Simulation summary

GaRhO3 in C2/m by DFT-HSE06 => formation energy -1.4 eV/atom